First-principles data

C8H10Cu2F4N4O2 (space group P21/c) by r²SCAN+rVV10 shifted to the HSE06 gap → onset of direct absorption at 1 per μm 3.47 eV, computed onset above band gap 0.01 eV, onset of direct absorption at 10 per μm 5.57 eV, direct absorption at 589 nm 0.00 per μm, efficiency of an ideal solar cell 0.5 μm thick by direct absorption 1.4 %